Calculations on TlGe$_3$SbTe$_5$ in R3m with the study of doping limits (r²SCAN+rVV10, against HSE06's band edges) yield an n-type dopability limit below the conduction-band minimum (CBM) of 0.59 eV and a VBM-referenced Fermi energy at the hole-doping limit of -0.14 eV.
Calculations on Cd$_2$TeSe in P$\bar{4}$m2 with the study of doping limits (r²SCAN, against HSE06's band edges) yield an n-type dopability limit below the conduction-band minimum (CBM) of -0.778 eV and a VBM-referenced Fermi energy at the hole-doping limit of -0.17 eV.
With the study of doping limits (r²SCAN, against HSE06's band edges), we obtain for Ba$_2$(CN$_2$)I$_2$ in C2/m an n-type dopability limit below the conduction-band minimum (CBM) of 0.38 eV and a VBM-referenced Fermi energy at the hole-doping limit of 2.22 eV.
With the study of doping limits (r²SCAN, against HSE06's band edges), we obtain for ZnGeAsP in I2$_1$2$_1$2$_1$ an n-type dopability limit below the conduction-band minimum (CBM) of 0.42 eV and a VBM-referenced Fermi energy at the hole-doping limit of -0.27 eV.
Calculations on CuInGeS4 in I-4 with the study of doping limits (r²SCAN, against HSE06's band edges) yield an n-type dopability limit below the conduction-band minimum (CBM) of 0.66 eV and a VBM-referenced Fermi energy at the hole-doping limit of 0.69 eV.
With the study of doping limits (r²SCAN+rVV10, against HSE06's band edges), we obtain for ZnSe an n-type dopability limit below the conduction-band minimum (CBM) of -0.04 eV and a VBM-referenced Fermi energy at the hole-doping limit of -0.51 eV.
With the study of doping limits (r²SCAN+rVV10, against HSE06's band edges), we obtain for alpha-TeO$_2$ an n-type dopability limit below the conduction-band minimum (CBM) of 1.06 eV.
Calculations on wurtzite-derived Zn$_2$PN$_3$ with the study of doping limits (r²SCAN, against HSE06's band edges) yield an n-type dopability limit below the conduction-band minimum (CBM) of 0.74 eV, a VBM-referenced Fermi energy at the hole-doping limit of 0.47 eV and a lesser of the p-type doping limit above E$_V$ and the n-type doping limit below E$_C$ of 0.47 eV.
With the study of doping limits (r²SCAN+rVV10, against HSE06's band edges), we obtain for Li$_2$ZnSnS$_4$ in Pmn2$_1$ an n-type dopability limit below the conduction-band minimum (CBM) of 0.81 eV, a VBM-referenced Fermi energy at the hole-doping limit of 0.93 eV and a higher of the two doping limits, each measured into the gap from its band edge of 0.93 eV.
Calculations on KInTe$_2$ in I4/mcm with the study of doping limits (r²SCAN+rVV10, against HSE06's band edges) yield an n-type dopability limit below the conduction-band minimum (CBM) of -0.40 eV.
Calculations on delafossite LuAgO$_2$ in R$\bar{3}$m with the study of doping limits (r²SCAN, against HSE06's band edges) yield an n-type dopability limit below the conduction-band minimum (CBM) of 1.28 eV and a VBM-referenced Fermi energy at the hole-doping limit of 0.02 eV.
With the study of doping limits (r²SCAN, against HSE06's band edges), we obtain for MgCdTeSe in R3m an n-type dopability limit below the conduction-band minimum (CBM) of -0.23 eV and a VBM-referenced Fermi energy at the hole-doping limit of -0.40 eV.
Calculations on PbSn$_4$Te$_5$ in I4/mmm with the study of doping limits (r²SCAN+rVV10, against HSE06's band edges) yield an n-type dopability limit below the conduction-band minimum (CBM) of 0.333 eV and a VBM-referenced Fermi energy at the hole-doping limit of -0.85 eV.
With the study of doping limits (r²SCAN, against HSE06's band edges), we obtain for AgAlTe2 in I-42d an n-type dopability limit below the conduction-band minimum (CBM) of 0.92 eV, a VBM-referenced Fermi energy at the hole-doping limit of -0.21 eV and a lesser of the p-type doping limit above E$_V$ and the n-type doping limit below E$_C$ of -0.21 eV.
With the study of doping limits (r²SCAN, against HSE06's band edges), we obtain for CuHg$_2$GaTe$_4$ in I$\bar{4}$2m an n-type dopability limit below the conduction-band minimum (CBM) of -0.048 eV and a VBM-referenced Fermi energy at the hole-doping limit of 0.05 eV.
With the study of doping limits (r²SCAN+rVV10, against HSE06's band edges), we obtain for geikielite (MgTiO3) in R-3 an n-type dopability limit below the conduction-band minimum (CBM) of 0.37 eV and a VBM-referenced Fermi energy at the hole-doping limit of 2.03 eV.
With the study of doping limits (r²SCAN+rVV10, against HSE06's band edges), we obtain for Bi$_2$GeTe$_4$ in R$\bar{3}$m an n-type dopability limit below the conduction-band minimum (CBM) of 0.64 eV and a VBM-referenced Fermi energy at the hole-doping limit of 0.42 eV.
With the study of doping limits (r²SCAN+rVV10, against HSE06's band edges), we obtain for ZnAl$_2$S$_4$ in I$\bar{4}$ an n-type dopability limit below the conduction-band minimum (CBM) of 0.61 eV and a VBM-referenced Fermi energy at the hole-doping limit of 1.34 eV.
Calculations on ZnAl2Te4 in I-4 with the study of doping limits (r²SCAN, against HSE06's band edges) yield an n-type dopability limit below the conduction-band minimum (CBM) of 0.642 eV and a VBM-referenced Fermi energy at the hole-doping limit of 0.53 eV.
With the study of doping limits (r²SCAN, against HSE06's band edges), we obtain for KPrMo$_2$O$_8$ in C2/c an n-type dopability limit below the conduction-band minimum (CBM) of 0.16 eV.
With the study of doping limits (r²SCAN, against HSE06's band edges), we obtain for Ag$_4$CdSi$_2$S$_7$ in Cc an n-type dopability limit below the conduction-band minimum (CBM) of 1.34 eV, a VBM-referenced Fermi energy at the hole-doping limit of 0.33 eV and a higher of the two doping limits, each measured into the gap from its band edge of 1.34 eV.
With the study of doping limits (r²SCAN, against HSE06's band edges), we obtain for Cu$_3$VTe$_3$Se in R3m an n-type dopability limit below the conduction-band minimum (CBM) of -0.107 eV and a VBM-referenced Fermi energy at the hole-doping limit of -0.38 eV.
With the study of doping limits (r²SCAN, against HSE06's band edges), we obtain for KSnAs in P63mc an n-type dopability limit below the conduction-band minimum (CBM) of -0.38 eV and a VBM-referenced Fermi energy at the hole-doping limit of -0.95 eV.
Calculations on Bi$_5$CuS$_8$ in C2 with the study of doping limits (r²SCAN+rVV10, against HSE06's band edges) yield an n-type dopability limit below the conduction-band minimum (CBM) of -0.05 eV and a VBM-referenced Fermi energy at the hole-doping limit of 0.65 eV.
Calculations on MgB$_4$ in Pnma with the study of doping limits (r²SCAN+rVV10, against HSE06's band edges) yield an n-type dopability limit below the conduction-band minimum (CBM) of 0.11 eV, a VBM-referenced Fermi energy at the hole-doping limit of -1.89 eV and a lesser of the p-type doping limit above E$_V$ and the n-type doping limit below E$_C$ of -1.89 eV.
With the study of doping limits (r²SCAN, against HSE06's band edges), we obtain for Pd$_2$P$_2$O$_7$ in C2/c an n-type dopability limit below the conduction-band minimum (CBM) of 0.07 eV and a VBM-referenced Fermi energy at the hole-doping limit of 0.12 eV.
With the study of doping limits (r²SCAN+rVV10, against HSE06's band edges), we obtain for CdInPS in R3m an n-type dopability limit below the conduction-band minimum (CBM) of -0.37 eV and a VBM-referenced Fermi energy at the hole-doping limit of 0.44 eV.
With the study of doping limits (r²SCAN, against HSE06's band edges), we obtain for zinc-blende AlAs in F-43m an n-type dopability limit below the conduction-band minimum (CBM) of -0.57 eV, a VBM-referenced Fermi energy at the hole-doping limit of -0.33 eV and a lesser of the p-type doping limit above E$_V$ and the n-type doping limit below E$_C$ of -0.57 eV.
Calculations on Pb$_5$Te$_4$Se in R$\bar{3}$m with the study of doping limits (r²SCAN, against HSE06's band edges) yield an n-type dopability limit below the conduction-band minimum (CBM) of 0.01 eV and a VBM-referenced Fermi energy at the hole-doping limit of -0.16 eV.
Calculations on Sr$_2$Ta$_2$O$_7$ in Cmcm with the study of doping limits (r²SCAN, against HSE06's band edges) yield an n-type dopability limit below the conduction-band minimum (CBM) of -0.17 eV.
Calculations on CdGaSbTe in R3m with the study of doping limits (r²SCAN, against HSE06's band edges) yield an n-type dopability limit below the conduction-band minimum (CBM) of -0.50 eV, a VBM-referenced Fermi energy at the hole-doping limit of -0.06 eV and a higher of the two doping limits, each measured into the gap from its band edge of -0.06 eV.
With the study of doping limits (r²SCAN+rVV10, against HSE06's band edges), we obtain for BaCuScS$_3$ in Cmcm an n-type dopability limit below the conduction-band minimum (CBM) of 0.193 eV and a VBM-referenced Fermi energy at the hole-doping limit of -0.62 eV.